DFT results

[r²SCAN] Na2OsF7 (space group P21/c, no. 14) (remark: the magnetic order is undecided): largest atomic moment = 0.49 μB, magnetisation = 0.05 T, lead of parallel spins over the best other order = 0.0 meV per magnetic atom
[revTPSS] rutile iron dioxide: largest atomic moment = 1.44 μB, magnetisation = 0.00 T, lead of parallel spins over the best other order = -151 meV per magnetic atom
[r²SCAN] MnCo7Al6 (space group R-3): largest atomic moment = 3.26 μB, magnetisation = 0.38 T, size of the spin polarisation at Fermi level = 43 %, lead of parallel spins over the best other order = 12 meV per magnetic atom
[r2SCAN+U] Ni2Sc2O5 (space group Cmc21, no. 36): largest atomic moment = 1.67 μB, magnetisation = 0.00 T, lead of parallel spins over the best other order = -44.5 meV per magnetic atom
[r2SCAN+U] CdMnO3 (space group R-3c, no. 167): largest atomic moment = 2.60 μB, magnetisation = 0.00 T, lead of parallel spins over the best other order = -5 meV per magnetic atom
[r²SCAN] Ga2V3S6 (space group P-3m1, no. 164): largest atomic moment = 2.26 μB, magnetisation = 0.00 T, lead of parallel spins over the best other order = -236 meV per magnetic atom
[r²SCAN] Cr2GaGe (space group P4/nmm, no. 129) (remark: the magnetic order is undecided): largest atomic moment = 2.68 μB, magnetisation = 0.51 T, size of the spin polarisation at Fermi level = 27 %
[r2SCAN+U] Cu2CoScO5 (space group P-1): largest atomic moment = 0.62 μB, magnetisation = 0.00 T, lead of parallel spins over the best other order = -42 meV per magnetic atom
[r2SCAN+U+rVV10] manganic sulfate (space group P-1, no. 2): largest atomic moment = 3.39 μB, magnetisation = 0.00 T, lead of parallel spins over the best other order = -2 meV per magnetic atom
[r2SCAN+U] NiSc2O4 (space group P-1, no. 2): largest atomic moment = 1.68 μB, magnetisation = 0.03 T, lead of parallel spins over the best other order = -55 meV per magnetic atom
[r²SCAN] tetragonal chromium monoboride (remark: the magnetic order is undecided): largest atomic moment = 0.45 μB, magnetisation = 0.00 T, size of the spin polarisation at Fermi level = 0.00 %, lead of parallel spins over the best other order = -2 meV per magnetic atom
[r²SCAN] ZnScO (space group P3, no. 143) (remark: the magnetic order is undecided): largest atomic moment = 0.23 μB, magnetisation = 0.02 T, size of the spin polarisation at Fermi level = 14 %, lead of parallel spins over the best other order = 1 meV per magnetic atom
[HSE06] Na2IrO4 (space group Pbca, no. 61) (remark: the magnetic order is undecided): largest atomic moment = 1.02 μB, magnetisation = 0.00 T, lead of parallel spins over the best other order = 1 meV per magnetic atom
[r²SCAN] BaYCuFeO5 (space group P4mm, no. 99): largest atomic moment = 3.56 μB, magnetisation = 0.00 T, lead of parallel spins over the best other order = -153 meV per magnetic atom
[r²SCAN] SrCoPd (space group C2/m, no. 12): largest atomic moment = 2.11 μB, size of the spin polarisation at Fermi level = 49 %
[r2SCAN+rVV10] Bi2NiS5 (space group P2/m): largest atomic moment = 1.29 μB, magnetisation = 0.00 T, size of the spin polarisation at Fermi level = 93 %
[r2SCAN+U] Lu2MnO4 (space group Pbca, no. 61): largest atomic moment = 4.17 μB, magnetisation = 0.00 T, lead of parallel spins over the best other order = -23 meV per magnetic atom
[r²SCAN] CaMgMnP2 (space group P3m1, no. 156): largest atomic moment = 4.05 μB, magnetisation = 0.00 T, lead of parallel spins over the best other order = -144 meV per magnetic atom
[r²SCAN] Mg3MnScN4 (space group Pmc21) (remark: the magnetic order is undecided): largest atomic moment = 3.37 μB, magnetisation = 0.00 T, size of the spin polarisation at Fermi level = 0.00 %
[r2SCAN+U] Ni2InAlO5 (space group C2/m, no. 12): largest atomic moment = 1.70 μB, magnetisation = 0.00 T, lead of parallel spins over the best other order = -39.7 meV per magnetic atom
[r2SCAN+U] NiV2Cl6 (space group R-3) (remark: the magnetic order is undecided): largest atomic moment = 2.49 μB, magnetisation = 0.06 T, lead of parallel spins over the best other order = -29 meV per magnetic atom
[r²SCAN] Co6Ir (space group C2/m, no. 12): largest atomic moment = 2.03 μB, magnetisation = 1.77 T, size of the spin polarisation at Fermi level = 57 %, lead of parallel spins over the best other order = 110 meV per magnetic atom
[r2SCAN+U+rVV10] BiNi2TiO6 (space group P212121): largest atomic moment = 1.65 μB, magnetisation = 0.32 T, lead of parallel spins over the best other order = 3 meV per magnetic atom
[r2SCAN+rVV10] Bi2RuO5(O2) (space group P-1, no. 2): largest atomic moment = 0.57 μB, magnetisation = 0.08 T, size of the spin polarisation at Fermi level = 79 %